Simulation summary

DFT (r2SCAN) gives cleavage through a sheet of As on Cu sites in the (100) plane of Cu (Fm-3m) (3.92 As per nm² or 1 per 4 primitive cells of the plane, neutral cell, cut between atomic planes 1.79 Å apart) (remark: this method missed its lab check) a change in relaxed work of separation per As atom (bulk-to-surface segregation energy, negative if embrittling) of -1.22 eV and a relative change in relaxed cleavage energy compared with the pristine crystal of -22.0 %.